DFT results

crystal & space group & functional & lattice parameter a [Å] & c-axis length [Å] & mass density [g/cc] & ⟨d$_{NN}$⟩ [Å] & average nearest-neighbor distance around Ni (CN = 14) [Å] \\
\hline
NiNb$_2$ & P4/nmm & DFT (r2SCAN) & 3.219 & 8.997 & 8.711 & 2.666 & 2.821 \\